crystal; system; theory; remark; result
OH/a-InGaZnO4, clean amorphous surface; non-dissociative adsorption, θ = 0.86 nm⁻²; r2SCAN+rVV10; "the gap nearly closes, so it's sensitive to the cell and method; one small patch, and a learned potential made the glass"; "total Bader charge summed over the adsorbate atoms, net of nuclear charge -0.65 e; VL shift upon adsorption -0.27 eV; modulus of the adsorbate's Hirshfeld-projected spin magnetic moment 0.01 Bohr magnetons"
H interstitial in amorphous In-Ga-Zn-O (In:Ga:Zn = 1:4:1); model 8 (174 atoms/cell), Fermi level at E_C, reservoir ½H2; r²SCAN; "a learned potential made the glass; the activation energy is too high, to judge by measurements"; combined formation (lowest) and long-range migration energy, E_f + E_b, in the +1 charge state 0.64 eV
Ni2Si(100) (δ phase, Ni termination) with Ge on one top-plane Ni site; axes chosen so that b < a < c; RPBE on rescaled rev-vdW-DF2 geometries; "the same calculation in rev-vdW-DF2 missed its lab check on pure metals; the clean slab may be magnetic"; substitution energy of Ge for Ni relative to solid Ge and ferromagnetic bulk Ni -0.20 eV
an extra Al atom in amorphous Na2Si2O5; mean over cells' lowest sites; PBEsol on r2SCAN geometries; "not checked against measurements; a learned potential made the glass; charge or spin leaves the guest in some cells; inside a band"; (0/+) thermodynamic transition level above the valence band edge 3.71 eV
second intermediate in the aqueous cleavage of the Si-O bond of SiF3-OSi(OH)3 (a cluster model of SiO2) by HF with acetic acid; "3 further explicit waters, etchant at 1 mol/L, its parts already together, associative path; at this point: adduct"; ωB97M-V/SMD//B3LYP-D4; -; "Si-O Wiberg bond order (bond to the leaving group) 0.57; IAO-derived charge of the silicon center 1.98 e; IAO charge on the leaving O -1.04 e"
gaseous butyrolactone; name: γ-butyrolactone; binary-encounter-Bethe (BEB) theory on Hartree-Fock orbitals with an ωB97M-V threshold; not checked against measurements; "total electron-impact ionization cross section Q_ion(12 eV) 0.144 Å²; total electron-impact ionization cross section Q_ion(15 eV) 0.669 Å²; total electron-impact ionization cross section Q_ion(20 eV) 2.50 Å²; total electron-impact ionization cross section Q_ion(30 eV) 6.04 Å²; total electron-impact ionization cross section Q_ion(50 eV) 9.56 Å²; total electron-impact ionization cross section Q_ion(70 eV) 10.7 Å²"
vitreous Al2O3; reaction Al-O + NH3 → Al-NH2 + H-O of one molecule with one Al-O bond, in the pre-reaction complex at one representative 1.77 Å Al–O bond, attacked Al coordinated by 4 O, leaving O by 3 Al at 115° and 118° to that bond; r2SCAN+rVV10; "a learned potential made the glass; other bonds change too"; "Bader charge on Al at the site of attack 2.49 e; atoms-in-molecules (AIM) net charge of the leaving oxygen -1.65 e; AIM charge on the nitrogen atom from the reactant molecule -1.42 e; net Bader charge on the transferring H 0.48 e"
AlN(10-10), with one NH2 on each top Al and one H on each top N; "band of the Al-N stretch of NH2 bonded to Al (mixed with the rock of NH2 bonded to Al; motion of the slab's own bonds; the higher in wavenumber of 2 such; one mode per cell) at the reacting site before the step N-H* + Hf(NMe2)4 → N-Hf(NMe2)3* + HNMe2, 0.9 nm² cell"; PBEsol; -; mean bond distance of the stretching bonds 1.843 Å
gaseous AlCl3(thf); name: trichloro(tetrahydrofuran)aluminium; binary-encounter-Bethe (BEB) theory on Hartree-Fock orbitals with an ωB97M-V threshold; not checked against measurements; "total electron-impact ionization cross section Q_ion(100 eV) 21.4 Å²; total electron-impact ionization cross section Q_ion(200 eV) 16.9 Å²; total electron-impact ionization cross section Q_ion(500 eV) 9.89 Å²; total electron-impact ionization cross section Q_ion(1000 eV) 5.98 Å²"
gaseous IrO⁺; quintet, cation of: iridium monoxide; PBE0-D3(BJ)//ωB97X-D3(BJ); the triplet is spin-contaminated, so the true gap may differ much; ΔE_elec(triplet − quintet) 0.32 eV
reaction RhCp(CO)2* → Rh(cyclo[CCHCHCHCH])(CO)2* + H* on Rh(111) precovered with 1.3 (Cp) per nm²; slab area 1.57 × 10⁻¹⁴ cm² per cell; harmonic transition-state theory on rev-vdW-DF2; "this method missed its lab check on clean surfaces' barriers; it may split as it lands; the barrier may be too high, as the path starts above the reactants' lowest state; may be too fast, as any rise to the separated fragments isn't counted"; "log10 k_f(200 °C) in s⁻¹ 7.9; log10 k_f(300 °C) in s⁻¹ 8.7; log10 k_f(400 °C) in s⁻¹ 9.3"
the gas-phase reaction Ru(EtCp)Me(CO)2 + NH3 → RuMe(NH2)(CO)2 + EtCpH; -; ωB97M-V//PBE0-D3(BJ); not checked against measurements; "reaction enthalpy ΔH_r at T = 298 K 224.5 kJ/mol; ΔG_rxn at 298 K and 1 bar 209 kJ/mol; ΔG_rxn at 500 K and 1 bar 198 kJ/mol; ΔG_rxn at 700 K and 1 bar 188 kJ/mol"